First-principles data

r2SCAN+rVV10 run on monoclinic Ho2CeCs3Te6 [C2/m, #12] finished: nearest neighbours (Ho–Te) = 3.09 Å, nearest neighbours (Ce–Te) = 3.19 Å, nearest neighbours (Cs–Te) = 3.73 Å
r2SCAN+rVV10 run on monoclinic Ni2NbTeSe2 [P2_1/m, #11] finished: interband ε2 (3 eV) = 12, interband ε2 (5 eV) = 6.8
r2SCAN+rVV10 run on triclinic PaICl6 [P-1, #2] finished: field gradient Vzz (Pa) = 30.2 ×10²¹ V/m², field gradient's asymmetry (Pa) = 0.04, field gradient Vzz (I) = 207 ×10²¹ V/m², field gradient's asymmetry (I) = 0.03, quadrupole coupling size (I) = 3437 MHz, highest NQR line (I) = 1031 MHz
r²SCAN run on rhombohedral UCe3Li4Se8 [R-3m, #166] finished: site moments (Ce) = 1.03 μB, site moments (U) = 2.62 μB
r2SCAN+U run on MnP4O12 [P21] finished: electron density of states mass = 6.8 m_e, effective density of conduction states at 300 K = 4.4e+20 per cm³, distance to the next conduction band of its spin = 0.00 eV, distance to the conduction bottom of the other spin = 0.94 eV, hole mass = 28 m_e, hole density of states mass = 12 m_e
r2SCAN+rVV10 run on rhombohedral CoY7I12 [R-3, #148] finished: theoretical least direct gap = 0.35 eV, theoretical band gap with spin-orbit coupling = 0.32 eV
r2SCAN+rVV10 run on monoclinic HgRb2TeSe [P2_1/m, #11] finished: nearest neighbours (Hg–Se) = 2.51 Å, nearest neighbours (Hg–Te) = 2.84 Å, nearest neighbours (Rb–Se) = 3.30 Å
r2SCAN+rVV10 run on Cs3Bi2ScS6 [C2/m] finished: nearest neighbours (Sc–S) = 2.64 Å, nearest neighbours (Bi–S) = 2.83 Å, nearest neighbours (Cs–S) = 3.40 Å
r²SCAN run on monoclinic Ni2Gd3 [C2/m, #12] finished: interband ε2 (3 eV) = 12, interband ε2 (5 eV) = 5.4
r2SCAN+U+rVV10 run on orthorhombic CuNaK2Cl5 [Cmc2_1, #36] finished: electrons per atom (filled shells, K 3p) = 6.0, band centre from the valence band top (filled shells, K 3p) = -11.25 eV, electrons per atom (filled shells, Cu 3d) = 9.3, band centre from the valence band top (filled shells, Cu 3d) = -3.24 eV, electrons per atom (filled shells, Cl 3p) = 5.7, band centre from the valence band top (filled shells, Cl 3p) = -1.29 eV
r²SCAN run on orthorhombic PtDyGe2 [Immm, #71] finished: electrons per atom (filled shells, Dy 5d) = 2.2, band centre from the Fermi level (filled shells, Dy 5d) = -3.12 eV, electrons per atom (filled shells, Pt 5d) = 8.9, band centre from the Fermi level (filled shells, Pt 5d) = -4.46 eV, electrons per atom (filled shells, Ge 4s) = 1.4, band centre from the Fermi level (filled shells, Ge 4s) = -9.28 eV
r²SCAN run on rhombohedral Bi3Mn2 [R-3c, #167] finished: magnetisation = 0.62 T, spin polarisation at Fermi level = -24 %
r²SCAN run on orthorhombic GaPtCaSr [Amm2, #38] finished: electrons per atom (filled shells, Pt 5d) = 9.3, band centre from the Fermi level (filled shells, Pt 5d) = -3.21 eV, electrons per atom (filled shells, Ga 4s) = 1.6, band centre from the Fermi level (filled shells, Ga 4s) = -6.29 eV, electrons per atom (filled shells, Ga 4p) = 2.9, band centre from the Fermi level (filled shells, Ga 4p) = -2.12 eV
r2SCAN+rVV10 run on rhombohedral Ga2MgSe2S2 [R-3m, #166] finished: gap slope with pressure = 69.9 meV/GPa, theoretical gap slope with log volume = -2.47 eV, theoretical least direct gap slope with log volume = -2.47 eV, hydrostatic bulk modulus = 35.4 GPa
r²SCAN run on monoclinic FeTaTi4 [C2/m, #12] finished: states at the Fermi level = 0.89 per eV per atom
r²SCAN run on cubic MnN [F-43m, #216] finished: theoretical band gap = 0.00 eV
r²SCAN run on RaTc2P2 [I4/mmm] finished: mean Bader charge (Ra) = 1.35 e, mean Bader charge (Tc) = 0.24 e, mean Bader charge (P) = -0.92 e
r²SCAN run on tetragonal In2TeO6 [P4_2/mnm, #136] finished: nearest neighbours (Te–O) = 1.93 Å, nearest neighbours (In–O) = 2.14 Å
r²SCAN run on tetragonal AgPtZr [I4mm, #107] finished: states at the Fermi level per eV per atom of its element (Zr 4d) = 0.60, states at the Fermi level per eV per atom of its element (Pt 5d) = 0.14, states at the Fermi level per eV per atom of its element (Ag 4d) = 0.023
r²SCAN run on rhombohedral Zn2Rh7La3 [R-3m, #166] finished: resistivity times mean free path along worst axis = 88.7 ×10⁻¹⁶ Ω m²
r²SCAN run on tetragonal Zn2NbTi3 [P4/mmm, #123] finished: resistivity times mean free path along worst axis = 43.1 ×10⁻¹⁶ Ω m²
r2SCAN + SOC run on orthorhombic Sr3O6S [Cmc2_1, #36] finished: valence spin splitting = 0.00 meV, conduction spin splitting = 0.00 meV
r2SCAN+U run on monoclinic TiCoBi2O6 [P2_1/c, #14] finished: theoretical least direct gap = 2.48 eV, theoretical band gap with spin-orbit coupling = 2.13 eV
r²SCAN run on rhombohedral In4MgCaS8 [R3m, #160] finished: volume = 23.6 Å³/atom